| compound | symmetry | system | method | remark | result |
|---|---|---|---|---|---|
| PdTeSe | P21/m | (010) surface, 11.7 Å film | hybrid DFT (HSE06) | doubtful: it includes the strain energy of another functional's geometry | surface formation energy 0.65 J/m² |
| K₂LiBP₂ | C2/m, #12 | - | DFT-LDA | - | cell volume per atom 22.8 A^3/atom |
| BaV3O8 | P21/m | - | PBEsol+DMFT | - | largest screened d-shell local moment in the paramagnetic phase 0.918 μB; instantaneous d-shell moment (maximum over sites) 1.594 μB |
| Fr₃As | P6₃/mmc, #194 | Hᵢ (q = 0) defect, supercell of 24 atoms | r2SCAN+D4 | doubtful | density of states within about 0.4 eV of the Fermi energy 0.920 states/eV per atom |